Simulation summary

When the (10-10) facet of Cu-Sn compound Cu3Sn in P6_3/mmc, no. 194 (14.3 Å thick film) is calculated with DFT (PBEsol), the specific surface energy is 1.1 J/m².
When the (100) facet of Mn-Pd-Ni-Ga compound MnPdNiGa in I-4m2, no. 119 (7.6 Å thick film) is calculated with PET-OMat-S (machine-learned potential), the specific surface energy is 1.5 J/m².
We ran DFT (LDA) on the (10-10) facet of lead selenide PbSe in P6_3/mmc, no. 194 (7.3 Å thick film) (remark: doubtful: it includes the strain energy of another functional's geometry) and found that its specific surface energy is 0.4 J/m².
We ran hybrid DFT (HSE06) on a (110)-oriented full-Heusler GaRu2V surface (4.2 Å thick film) (remark: doubtful: it includes the strain energy of another functional's geometry) and found that its specific surface energy is 2.7 J/m².
We ran SOGGA on a (11-20)-oriented wurtzite BiIn surface (9.5 Å thick film) (remark: doubtful: it includes the strain energy of another functional's geometry) and found that its specific surface energy is 0.3 J/m².
We ran r²SCAN+D3(BJ) on a (010)-oriented RbCO2 surface in Pbam, no. 55 (22.6 Å thick film) and found that its specific surface energy is 1.6 J/m².
When the (100) facet of barium iron cobalt phosphide BaFeCoP2 in I-4m2, no. 119 (3.7 Å thick film) is calculated with DFT (r2SCAN) (remark: doubtful), the specific surface energy is 1.2 J/m².
We ran DFT (PBEsol) on a (001)-oriented trirutile Li2GeF6 surface (8.8 Å thick film) and found that its specific surface energy is 0.3 J/m².
We ran HISS on the (100) surface of YAu4 in C2/m (10.0 Å film) (remark: doubtful: it includes the strain energy of another functional's geometry) and found that its specific surface energy is 1.4 J/m².
We ran DFT (r2SCAN) on a (110)-oriented InAsO4 surface in I4_1/amd, no. 141 (9.7 Å thick film) and found that its specific surface energy is 0.8 J/m².
We ran DFT (r2SCAN) on the (100) surface of BaPdO3 in C2/m (19.5 Å film) and found that its specific surface energy is 0.5 J/m².
When the (11-20) facet of Sr-Pt-Al compound Sr2PtAl in R3m, no. 160 (6.5 Å thick film) is calculated with DFT (PBEsol), the specific surface energy is 0.7 J/m².
When the (001) surface of Nb4O5 in P42/nmc (4.8 Å film) is calculated with DFT (PBEsol), the specific surface energy is 2.2 J/m².
We ran DFT (r2SCAN) on the (100) surface of La3NiCu3 in C2/m (10.0 Å film) and found that its specific surface energy is 1.1 J/m².
When the (001) facet of cesium molybdenum oxide CsMoO3 in P2_1/m, no. 11 (14.2 Å thick film) is calculated with DFT (PBEsol), the specific surface energy is 0.1 J/m².
We ran hybrid DFT (HSE06) on the (110) facet of titanium iron platinum antimonide Ti2FePtSb2 in I-42d, no. 122 (4.3 Å thick film) and found that its specific surface energy is 1.6 J/m².
We ran r²SCAN+D3(BJ) on the (11-20) facet of Mg-Zn compound Mg5Zn in P-6m2, no. 187 (4.7 Å thick film) (remark: doubtful: it includes the strain energy of another functional's geometry) and found that its specific surface energy is 1.0 J/m².
We ran hybrid DFT (HSE06) on the (100) facet of Zr-Au compound ZrAu3 in Pmmn, no. 59 (7.2 Å thick film) (remark: doubtful: it includes the strain energy of another functional's geometry) and found that its specific surface energy is 1.4 J/m².
We ran PET-OMAD-S (machine-learned potential) on the (100) facet of La-Pt-Zn compound LaPt2Zn2 in I4/mmm, no. 139 (6.0 Å thick film) and found that its specific surface energy is 1.2 J/m².
We ran PET-OMat-S (machine-learned potential) on the (11-20) facet of Hf-Au-Al compound HfAuAl in P-6m2, no. 187 (4.4 Å thick film) and found that its specific surface energy is 1.5 J/m².
We ran DFT (r2SCAN) on the (100) facet of W-Pt-Au compound WPtAu in P4/nmm, no. 129 (5.5 Å thick film) and found that its specific surface energy is 1.9 J/m².
We ran DFT (PBEsol) on a (110)-oriented Al2CuPd2Y3Mg surface in Amm2, no. 38 (5.7 Å thick film) and found that its specific surface energy is 1.5 J/m².
When the (100) surface of MgTiNi in P4/nmm (7.5 Å film) is calculated with PET-OMat-S (machine-learned potential), the specific surface energy is 1.6 J/m².
When the (010) facet of La-Ag-Cu compound La2AgCu in Pmn2_1, no. 31 (22.4 Å thick film) is calculated with PET-MAD-S 1.6 (machine-learned potential), the specific surface energy is 1.0 J/m².
When the (100) surface of CaPdAlSi2 in I-4m2 (8.1 Å film) is calculated with MACE-MPA-0 (machine-learned potential), the specific surface energy is 1.1 J/m².
When the (11-20) surface of In2Al2NP3 in P3m1 (3.8 Å film) is calculated with DFT (PBEsol), the specific surface energy is 0.6 J/m².
When the (100) facet of iridium boride IrB2 in Pmmn, no. 59 (7.8 Å thick film) is calculated with hybrid DFT (HSE06) (remark: doubtful: it includes the strain energy of another functional's geometry), the specific surface energy is 2.0 J/m².
We ran hybrid DFT (HSE06) on the (001) facet of potassium lithium copper chloride KLiCu2Cl4 in I222, no. 23 (12.0 Å thick film) and found that its specific surface energy is 0.1 J/m².
We ran vdW-DF3-opt1 on the (110) facet of La-Rh-Sn compound La2RhSn4 in Amm2, no. 38 (8.1 Å thick film) (remark: doubtful: it includes the strain energy of another functional's geometry) and found that its specific surface energy is 1.1 J/m².
When a (11-20)-oriented InTi2N MAX phase surface (6.1 Å thick film) is calculated with DFT (r2SCAN), the specific surface energy is 1.9 J/m².
When a (010)-oriented Ga2Ge2O7 surface in P2_1/c, no. 14 (14.6 Å thick film) is calculated with DFT (PBEsol), the specific surface energy is 1.0 J/m².
When the (100) facet of barium copper gallium sulfide BaCu2GaS4 in I-42m, no. 121 (15.8 Å thick film) is calculated with HSE12 (remark: doubtful: it includes the strain energy of another functional's geometry), the specific surface energy is 0.3 J/m².